DFT results

According to HSE06, an O vacancy near the interface of SiO<sub>2</sub> on strain-relaxed Si<sub>0.25</sub>Ge<sub>0.75</sub>(001) (d = 2.9 Å from interface 2 into a-SiO<sub>2</sub>, local coordination 2 × Si) (remark: one site in one model; shallow levels aren't counted) has a q (E<sub>VBM</sub> ≤ E<sub>F</sub> ≤ E<sub>CBM</sub>, Si<sub>0.25</sub>Ge<sub>0.75</sub>) of 0.00 e.